Calculated properties

crystal	case	method	remark	U_eff = E(q+1) + E(q−1) − 2E(q) at q = -1 [eV]
O at an interstitial site near the interface between (11̄00)-oriented 4H-SiC and its SiO₂ overlayer	0.0 Å deep in the 4H-SiC at interface 2, +1 charge state bonded to 1 C + 1 Si, -2 charge state bonded to 2 Si	r²SCAN	one site in one model; its rebonding leaves an atom further out short of a bond; the defect moves or rebonds away from this site; its depth differs with its charge; the same calculation in HSE06 missed its lab check	-0.39